Calculated properties

tetragonal Pd<sub>3</sub>Sn(100) surface (I4/mmm, no. 139), film thickness 6.1 Å | HSEsol | density of states within about 0.2 eV of the Fermi energy: 0.252 states/eV per atom